Calculated properties

At the B3LYP-D4/C-PCM level, the second transition state in the aqueous cleavage of the Ge-H bond of Ge(SiH3)2(OH)-H (a cluster model of SiGe) by HF (3 further explicit waters, etchant at 1 mol/L, associative path; at this point: Ge-H breaks and 4 H transfers) shows a distance between the central Ge and the leaving H of 1.849 Å and a magnitude of the imaginary wavenumber of 901 cm^-1.
At the RPBE//r2SCAN+rVV10 level, the reaction O-Mo(NtBu)2(NMe2)* + H → O-Mo(NtBu)2(NMeCH2)* + H2 (hydrogen abstraction by a radical; following O-H* + Mo(NtBu)2(NMe2)2 → O-Mo(NtBu)2(NMe2)* + HNMe2; the grafted Mo is bonded to one O of the surface) on α-cristobalite SiO2(101) surface with a single-silanol density of 4.9 nm⁻² (1.63 nm² cell) (remark: not checked against measurements) shows an E_ads before reaction (negative = bound) of 0.05 eV, a reaction energy from separated reactants to separated products of -0.85 eV, a reaction energy excluding product desorption (separated reactants to adsorbed products) of -0.81 eV and a product desorption energy of -0.04 eV.
At the DFT-r2SCAN level, Ti at the coincidence interface of Cu(111) with Si-terminated 3C-SiC(111) (most stable site, one solute atom per 0.72 nm², matched at 13:9 surface cells, rotated by 13.9°, SiC strained by -1.4% and -1.4%) (remark: an idealized interface, with no sites tried inside the SiC) shows a shortest Ti-C distance from the solute of 2.51 Å, a shortest Ti-Cu distance from the solute of 2.53 Å, a shortest Ti-Si distance from the solute of 2.64 Å, a Bader charge of solute Ti of 1.39 e, a Hirshfeld-partitioned magnetic moment of solute Ti of 0.00 Bohr magnetons and a Voronoi polyhedral volume of the Ti solute atom of 12.7 Å³.
At the ωB97M-V/SMD//B3LYP-D4 level, the first intermediate in the cleavage of the Ga–Sb bond of the GaSb cluster model Ga(OH)2(H2O)-SbH2 by H3PO4 in aqueous solution (3 further explicit waters, etchant at 1 mol/L, a path on which the metal first binds the new group; at this point: with the bond whole and a new group other than water on the metal) shows a Wiberg bond index of the Ga–Sb bond to the leaving group of 1.03, an IAO partial charge of the central Ga of 0.96 e and an intrinsic atomic orbital (IAO) charge of the departing antimony of 0.19 e.
At the r2SCAN-D4/SMD//B3LYP-D4 with no outer waters level, the aqueous conversion of [ZnF(H2O)5]⁺ (octahedral, singlet) to [ZnF(H2O)3]⁺ (tetrahedral, singlet) (balanced by liquid water) (remark: not checked against measurements) shows a standard free energy change ΔG° at 25 °C of 22.2 kJ mol⁻¹.
According to transition-state theory on r2SCAN+rVV10, bis(ethylbenzene)molybdenum adsorbed on AlN(0001) surface terminated by NH2 on three quarters of the top Al and by NH3 on the remaining quarter (1.00 nm² cell, gas at 10 Pa) (remark: not checked against measurements; a structure isn't fully relaxed; the polar slab has an unscreened field) has a log₁₀ of the equilibrium fractional surface coverage of the undissociated molecule at 250 °C, reactions excluded of -6.0.
At the transition-state theory on PBE0-D3(BJ) with Lindemann falloff level, the gas-phase reaction Ir(MeCp)(chd) → IrH(chd) + cyclo[C(CH2)CHCHCHCH] (chd: 1,3-cyclohexadiene) (remark: the same calculation in ωB97M-V missed its lab check on main-group rates; the saddle lies below the separated products; a bond opens before this saddle, over an unknown barrier) shows a log10 of an upper bound on the rate constant in s⁻¹ at 300 °C, in 100 Pa of N2 of -14.9.
At the DFT-PBEsol level, Ti-doped tetragonal ZrO2 (P42/nmc) with 6.25% of the cation sites substituted (clamped to the polar phase's (111) plane at -2% biaxial strain, in its own lowest orientation, one quasi-random Zr30Ti2O64 cell) (remark: not checked against measurements) shows a shortest axis of the pseudocubic unit cell of 5.053 Å, a length of the middle pseudocubic axis of 5.059 Å and a maximum pseudocubic lattice parameter of 5.210 Å.